First-principles data

Compound, Space group, System, Method, Remark, Total magnetic moment per cell [Bohr magnetons], Maximum local spin moment [Bohr magnetons]
ordered In0.25Al0.75As0.5Sb0.5, #35, "neutral As monovacancy, cell size N_atoms = 32", DFT (PBEsol), "doubtful: the moment doesn't fit the electron count, so bands are partly filled on this k-mesh", 0.552, 0.047
ScTaO4 (scandium orthotantalate), #31, "P substituting for O (site 2 of 4), 1 of 16 replaced", SOGGA, -, 1, 0.336
stannite CZGeSe, -, "Mn substituting for Ge, 1 of 4 replaced", r2SCANh, -, 3, 4.294
2H-tungsten(IV) telluride, #194, "Ru substituting for W, Ru doping level: 25%", r2SCAN meta-GGA, "doubtful: the moment doesn't fit the electron count, so bands are partly filled on this k-mesh", 0.673, 0.479
K2S2O5, #11, "neutral K monovacancy (site 2 of 2), cell size N_atoms = 36", r2SCAN+D4, -, 1, 0.062
MnSc2S4, #227, "neutral Sc on the Mn site, cell size N_atoms = 28", TM, "not the ground state; doubtful: the moment doesn't fit the electron count, so bands are partly filled on this k-mesh", 14.56, 4.248
SiC (carborundum), -, "P substituting for Si in a sheet, P doping level: 6.25%", HISS, -, 1, 0.168
Fe2Cs6O5, #8, "Al substituting for Fe (site 1 of 2), 1 of 4 replaced", r2SCAN meta-GGA, -, 3, 3.195
In7P3As4, R3, "Ge substituting for As (site 2 of 2), 1 in 8", HSE06 hybrid DFT, doubtful, 0.250, 0.047
In2S3 (diindium trisulfide), -, "Cl substituting for S (site 3 of 3) in a sheet, 1 of 12 replaced", HSE06 hybrid DFT, doubtful, 0.000, 0.000
MnCu2AgSe4, #121, "S substituting for Se, S doping level: 25%", HSE06 hybrid DFT, -, 2, 3.536
ordered BaZr0.5Ti0.5O3, #225, "In substituting for Ti, 1 of 4 replaced", DFT-LDA, doubtful, 0.032, 0.002
Cu2Mg2Ca3P4, #164, "neutral P monovacancy (7-fold site), cell size N_atoms = 33", B1WC, doubtful, 0.500, 0.017
TaTlFr2O4, #44, "neutral Tl on the Ta site, cell size N_atoms = 32", optB88-vdW, -, 2, 0.331
RbKMg2H6, P4/mmm, "neutral H vacancy (site 2 of 3), 40-atom cell", r2SCAN meta-GGA, -, 1, 0.027
perovskite VYO3, #62, "Ba substituting for Y, Ba doping level: 25%", r2SCAN+rVV10, -, 7, 1.381